{"compound": "As2BNi8", "space_group": "No. 12", "method": "r2SCAN", "field gradient Vzz (B) [×10²¹ V/m²]": 0.82, "field gradient's asymmetry (B)": 0.25, "quadrupole coupling size (B) [MHz]": 0.803, "highest NQR line (B) [MHz]": 0.406, "field gradient Vzz (As) [×10²¹ V/m²]": 3.55, "field gradient's asymmetry (As)": 0.47}
{"compound": "Hf2P2Te4Zr3", "space_group": "No. 166", "method": "r2SCAN+rVV10", "calculated band gap with spin-orbit coupling [eV]": 0.00}
{"compound": "Au3Pd3Pt2", "space_group": "No. 71", "method": "r2SCAN", "mean Bader basin volume (Pd) [Å³]": 14.7, "mean Bader basin volume (Pt) [Å³]": 16.5, "mean Bader basin volume (Au) [Å³]": 16.7}
{"compound": "GdGe2RhRu", "space_group": "No. 119", "method": "r2SCAN", "nearest neighbours (Rh–Ge) [Å]": 2.43, "nearest neighbours (Ru–Ge) [Å]": 2.43, "nearest neighbours (Gd–Ge) [Å]": 3.23}